DFT results

Q: What does one-shot HSE06 on r²SCAN+rVV10 orbitals and geometries give for a freestanding anatase (I41/amd) TiO2 (112) slab with 6 cation layers (4 H2O adsorbed on each surface per 29 Å² cell) (remark: not checked against measurements; some molecules are loosely bound and turn easily; sensitive to the arrangement of H; one-shot gaps come out too wide in this compound; the k-mesh can miss a band edge)?
A: The electron affinity averaged over both surfaces is 3.70 eV and the calculated band gap Eg (counting any surface states) is 4.3 eV.